Simulation summary

Crystal, Symmetry, Case, Functional, Remark, Result
amorphous In-Ga-Zn-O (In:Ga:Zn = 4:1:1), -, "O atom (bonded to 2 In and 1 Ga; 3.49 Å from the defect) at interstitial H (charge +1; as a hydroxyl; nearest metals In at 2.5 Å, In at 2.6 Å, In at 2.6 Å, In at 2.7 Å and Ga at 2.8 Å)", LAK on r2SCAN geometries, "such values missed their lab check; a learned potential made the glass; the sign means little, as η is near 1", quadrupole coupling C_Q of ¹⁷O 3.49 MHz
trigonal LiNbO₃, -, gadolinium replacing niobium, HSE, -, "distance from the Gd atom to its nearest neighbour, O (charge +4) 2.19 Å; displacement of the Gd atom from the lattice site (charge +4) 0.36 Å; distance from the Gd atom to its nearest neighbour, O (charge +2) 2.13 Å; displacement of the Gd atom from the lattice site (charge +2) 0.07 Å; distance from the Gd atom to its nearest neighbour, O (charge -2) 2.17 Å; displacement of the Gd atom from the lattice site (charge -2) 0.01 Å"
O3≡Si• dangling bond near the SiO₂/Si(001) interface, -, "3.1 Å into the amorphous SiO2 from interface 1, total charge 0, reaction: Si• + NH3 → Si-NH2 + H", RPBE, one path at one site in one model; the bonds that change differ from those named; the products have a lower arrangement; not checked against measurements, energy of the final state relative to the neutral dangling bond alone and NH3 in the gas 0.37 eV
zinc blende GaP, F4̄3m, gold interstitial, DD-RSH-CAM, "a lower state may be missing; spin-orbit coupling matters here, and is left out; less sure for a partly filled d or f shell; this method missed its lab check", transition level above valence band (+1/-1) 1.61 eV; transition level below conduction band (+1/-1) 0.70 eV
Pt₂Al₃ intermetallic, P3̄m1, "unsupported (0001) film with a thickness of 0.52 nm, made, 5-atomic-layer slab, both surfaces Al-terminated, unrelaxed spacing of 0.97 Å to the subsurface Pt layer, T = 300 K, transport along [112̄0]", PBEsol on rescaled r2SCAN geometries, not checked against measurements, ballistic conductance per width 4.31 G₀/nm; ballistic conductance per cross-sectional area 0.644 ×10¹⁵ S/m²; ratio to the bulk's ballistic conductance per area 1.33; ratio to the bulk's conductivity (at the same constant relaxation time) 1.13
cubic ZnS, -, "silver replacing zinc neighboring aluminum replacing zinc, charge 0, atom: Al with 4 S at 2.23 to 2.28 Å, part of the defect", r2SCAN ΔSCF, "such values missed their lab check, which had only other elements", core-level Al 2p binding-energy shift (relative to Al on Zn's site at charge +1) -0.49 eV; initial-state part of the Al 2p shift (relative to Al on Zn's site at charge +1) -0.48 eV; final-state (screening) part of the Al 2p shift (relative to Al on Zn's site at charge +1) -0.01 eV
Cl-terminated Si(110), -, "neutral Bi atom on Si's site, surface supercell of 1.25 nm²", r2SCAN+rVV10, this method missed its lab check; includes the strain of a crowded layer, "segregation energy from the sixth atomic layer to the top atomic layer (negative if favourable) -0.22 eV; segregation energy from the sixth atomic layer to the second atomic layer (negative if favourable) -0.05 eV; segregation energy from the sixth atomic layer to the third atomic layer (negative if favourable) -0.02 eV; segregation energy from the sixth atomic layer to the fourth atomic layer (negative if favourable) -0.05 eV; segregation energy from the sixth atomic layer to the top atomic layer, with that site's Cl gone to the gas as ½ Cl2 (negative if favourable) -0.11 eV"
"aqueous cleavage of the Ge-Si bond of Ge(OH)2-Si on an edge of a ten-atom cage cut from silicon and capped with H, as on a (100) face, with Si elsewhere (a cluster model of SiGe) by F⁻", -, "associative pathway, 3 additional explicit waters, etchant concentration 1 mol/L", r2SCAN-D4/SMD//B3LYP-D4, this method missed its lab check; the change with temperature is unreliable; ωB97M-V's barriers for Ge and SiGe are far above those from measured etch rates, "log10 of the Eyring rate per bond in s⁻¹ (80 °C, 1 mol/L of etchant) -3.3"